compound	system	method	remark	transition-state energy relative to the adsorbed state [eV]	transition-state level, with the zero of energy at the separated reactants [eV]
TiN(111), with a full layer of O in the places of the next N, and H on one O in three, carrying the product of O-H* + RuCpEt(CO)2 → O-RuEt(CO)2* + CpH	reaction RuEt(CO)2* + H2 → RuH(CO)2* + C2H6, 0.93 nm² supercell	RPBE//r²SCAN+rVV10	not checked against measurements; a higher saddle may lie on the way; the precursor's own reaction is doubtful	1.28	1.31